First-principles data

optB88-vdW//r2SCAN+rVV10 gives butylphosphonic acid adsorbed on a-Ta₂O₅ with a surface OH coverage of 4.7 per nm² (lateral cell area: 1.27 nm²) (remark: not checked against measurements; one patch of a glass that a learned potential made; the slab has a lower form) a molecular adsorption energy (negative if bound) of -2.25 eV.
r2SCAN+rVV10 gives tricarbonyl(cycloheptatriene)molybdenum adsorbed on a full inhibitor layer of pyridine (bound by pyridine → C5H4N* + ½ H2; 4.6 per nm²) on bare Mo(110) (1.54 nm² cell) (remark: not checked against measurements) a molecular adsorption energy (negative if bound) of -0.63 eV.
r2SCAN+rVV10 predicts that trihydrido(trimethylamine)aluminium adsorbed on clean Ru(0001) surface (lateral cell area: 1.01 nm²) has a molecular adsorption energy (negative if bound) of -4.69 eV.
HSE06-D3(BJ)//r2SCAN+rVV10 gives MoO2Cl2 adsorbed on a full inhibitor layer of pivalic acid (bound by tBuCOOH + OH* → C5H9O2* + H2O; 2.8 per nm²), less one molecule per cell, on a-SiO₂ with a surface OH coverage of 4.1 per nm² (lateral cell area: 1.45 nm²) (remark: not checked against measurements; one patch of a glass that a learned potential made; the slab has a lower form) a molecular adsorption energy (negative if bound) of -0.81 eV.